Q: What does PET-MAD-S 1.6 (machine-learned potential) give for a neutral Ti vacancy defect (site 1 of 2) in ordered Zr0.2Ti0.8Se2 [P-3m1, #164] (45-atom host supercell, chemical potentials taken from the elemental phases) (remark: doubtful: it includes the strain energy of another functional's geometry)?
A: The defect formation energy is 7.1 eV.

Q: What does HSE06 give for neutral interstitial O in Lu5Tl3 [P6_3/mcm, #193] (32-atom supercell, Tl-rich conditions) (remark: doubtful: it includes the strain energy of another functional's geometry)?
A: The defect formation energy is -5.5 eV.

Q: What does OFR2 give for neutral interstitial O in HfMo2N3 [P6_322, #182] (36-atom host supercell, chemical potentials taken from the elemental phases) (remark: doubtful: it includes the strain energy of another functional's geometry)?
A: The defect formation energy is 2.1 eV.

Task: estimate the mBEEF result for a neutral S vacancy defect (site 2 of 3) in MoVS3Se [Pmm2, #25] (24-atom host supercell, chemical potentials taken from the elemental phases) (remark: doubtful: it includes the strain energy of another functional's geometry).
Answer: defect formation energy 1.9 eV

Q: What does PBEsol give for a neutral Sn vacancy defect (next to 1 As and 5 Sb) in Sn3Sb2As [I4/mmm, #139] (30-atom host supercell, chemical potentials taken from the elemental phases)?
A: The defect formation energy is 1.2 eV.

Q: What does r2SCAN give for a neutral Te vacancy (site 2 of 2) in CdZnSeTe [I212121] (32-atom cell, from the pure elements)?
A: The defect formation energy is 2.9 eV.

Q: What does HSE06 give for a neutral Ni antisite on the vanadium site in LaVNiP2 [I-4m2, #119] (25-atom host supercell, chemical potentials taken from the elemental phases) (remark: doubtful: it includes the strain energy of another functional's geometry)?
A: The defect formation energy is 0.9 eV.

Q: What does PBEsol give for a neutral vanadium antisite on the Ta site (site 2 of 2) in Ta2NbV3N6 [P-6, #174] (36-atom host supercell, chemical potentials taken from the elemental phases)?
A: The defect formation energy is 0.6 eV.

Q: What does HSE06+D3(BJ) give for a neutral S vacancy defect (site 6 of 7) in TaW3S7Se [Pm, #6] (24-atom host supercell, chemical potentials taken from the elemental phases) (remark: doubtful: it includes the strain energy of another functional's geometry)?
A: The defect formation energy is 4.2 eV.

Q: What does rVV10 give for a neutral Hf vacancy (next to 3 S and 3 Se) in Hf2TiSSe5 [P3m1] (36-atom cell, from the pure elements) (remark: doubtful: the cell, or its vacuum, may be too small for this result)?
A: The defect formation energy is 6.1 eV.

Q: What does r2SCAN+SOC give for a neutral Ta vacancy defect in Ta3Ru [Pm-3n, #223] (32-atom supercell, Ta-rich conditions) (remark: doubtful: it includes the strain energy of another functional's geometry)?
A: The defect formation energy is 3.8 eV.

Q: What does SCAN give for a neutral Al vacancy defect (next to 4 P) in GaAl5P3Sb3 [Pmm2, #25] (24-atom host supercell, chemical potentials taken from the elemental phases) (remark: doubtful: it includes the strain energy of another functional's geometry)?
A: The defect formation energy is 4.5 eV.

Q: What does r2SCAN+D3(BJ)-ATM give for neutral interstitial B in Mg4Pt5Cu [P4/mmm, #123] (40-atom host supercell, chemical potentials taken from the elemental phases) (remark: doubtful: it includes the strain energy of another functional's geometry)?
A: The defect formation energy is 1.0 eV.

Q: What does PBEsol give for a neutral Ga antisite on the Al site in InGa2AlAs4 [I-4, #82] (32-atom host supercell, chemical potentials taken from the elemental phases)?
A: The defect formation energy is 0.3 eV.

Task: estimate the rev-vdW-DF2 result for neutral interstitial H in Y8Si3Te3Se [R-3m, #166] (30-atom host supercell, chemical potentials taken from the elemental phases) (remark: doubtful: it includes the strain energy of another functional's geometry).
Answer: defect formation energy -0.6 eV

Task: estimate the PET-OMat-S (machine-learned potential) result for a neutral Ir vacancy defect (site 2 of 5) in CrIr5 [Amm2, #38] (36-atom supercell, Cr-rich conditions).
Answer: defect formation energy 1.6 eV

Q: What does OFR2 give for a neutral Mg interstitial in Mg2Rh2Zn [P4/mbm] (40-atom cell, from the pure elements) (remark: doubtful: it includes the strain energy of another functional's geometry)?
A: The defect formation energy is -0.3 eV.

Task: estimate the PET-OMAD-S (machine-learned potential) result for a neutral N vacancy defect (next to 2 Hf and 4 Zr) in ordered Hf0.5Zr1.5N [P-3m1, #164] (36-atom host supercell, chemical potentials taken from the elemental phases).
Answer: defect formation energy 4.4 eV

Task: estimate the HSE06 result for a neutral P vacancy defect (7-fold site) in Mg3Cu2Zn2P4 [P-3m1, #164] (33-atom host supercell, chemical potentials taken from the elemental phases) (remark: doubtful: it includes the strain energy of another functional's geometry).
Answer: defect formation energy 2.5 eV

Q: What does PBEsol give for a neutral vanadium vacancy defect in VNi5 [Cmmm, #65] (36-atom supercell, Ni-rich conditions)?
A: The defect formation energy is 1.7 eV.

Q: What does MS-PBEl give for a neutral Pt vacancy defect (6-fold site) in ThPtAl [P31m, #157] (54-atom host supercell, chemical potentials taken from the elemental phases) (remark: doubtful: it includes the strain energy of another functional's geometry)?
A: The defect formation energy is 4.5 eV.

Task: estimate the optB88-vdW result for neutral interstitial O in TaNi6Ga [P-6m2, #187] (24-atom host supercell, chemical potentials taken from the elemental phases) (remark: doubtful: it includes the strain energy of another functional's geometry).
Answer: defect formation energy -0.2 eV

Task: estimate the PET-OMAD-S (machine-learned potential) result for a neutral Ge antisite on the Si site (site 1 of 4) in Sn3Si4Ge7 [Imm2, #44] (28-atom host supercell, chemical potentials taken from the elemental phases).
Answer: defect formation energy -0.1 eV

Q: What does PBEsol give for a neutral Al-on-Pt antisite in CaPtPdAl2 [P4/nmm] (40-atom cell, from the pure elements)?
A: The defect formation energy is 2.4 eV.